Computed values

At the DFT-PBE level, Al2PAs (space group C2) shows a static relative permittivity of 11.
According to DFT-PBEsol, ZrHfBa2O6 (space group P4/mmm) (biaxial ε∥ = -2.4%, (110) plane) (remark: doubtful) has a static relative permittivity of 56.
At the DFT-PBE level, Al2GaAs3 (space group I-4m2) (biaxial ε∥ = +1%, (001) plane) (remark: doubtful) shows a static relative permittivity of 13.
As measured, unstrained AlN (wurtzite, P63mc) has a static permittivity of 8.5 (300 K). According to DFT-PBE, wurtzite aluminium nitride (space group P63mc) (uniaxial [11-20] strain of -4.5%, laterally clamped) has a static relative permittivity of 8.
At the DFT-r2SCAN level, GeSiO4 (space group Cmmm) shows a static relative permittivity of 12.
Experimentally, SiO2 (amorphous, vitreous silica) has a static permittivity of 4. At the DFT-PBEsol level, SiO2 (silicon(IV) oxide) (space group Cc) shows a static relative permittivity of 4.
According to DFT-PBEsol, HfOS (hafnium oxysulfide) (space group P213) has a static relative permittivity of 16.
According to DFT-PBEsol, ThCN (space group C2/m) (biaxial ε∥ = -2%, (100) plane) has a static relative permittivity of 20.
Measurements on unstrained KI (NaCl structure, Fm-3m) find a static permittivity of 4.94. At the DFT-PBEsol level, KI (potassium iodide) (space group Pm-3m) (biaxial ε∥ = +0.8%, (110) plane) shows a static relative permittivity of 10.
According to DFT-PBE, Al3YN4 (space group Cmmm) (biaxial ε∥ = +1.5%, (001) plane) has a static relative permittivity of 79.
When GaP (F-43m) is measured, the static permittivity is 11.1 (cubic). According to DFT-PBE, zinc-blende GaP (space group F-43m) has a static relative permittivity of 13.
According to DFT-PBEsol, InAlN2 (space group Cm) (biaxial ε∥ = +0.75%, (001) plane) (remark: doubtful) has a static relative permittivity of 11.
At the DFT-PBEsol level, ScGa2AlO6 (space group R3) (-0.75% biaxial strain in the (0001) plane) shows a static relative permittivity of 15.
According to DFT-PBE, CuAu-ordered AlGaN2 (+1.5% [001] uniaxial strain) has a static relative permittivity of 10.
When unstrained BN (hexagonal, P63/mmc) is measured, the static permittivity is 4 (ceramic, 298 K, at 1 MHz). At the DFT-PBEsol level, wurtzite boron nitride (biaxial ε∥ = +0.75%, (0001) plane) shows a static relative permittivity of 7.
According to DFT-PBEsol, BaCdAsF (space group P4/nmm) (remark: doubtful) has a static relative permittivity of 19.